Calculated properties

1. CuC4N2H4Cl2 (#12), sheet, 1 monolayer: PBEsol+SOC ionization potential 5.42 eV
2. Rh5La2B4 (#69): HISS+SOC density of states within about 0.4 eV of the Fermi level 0.238 states/eV per atom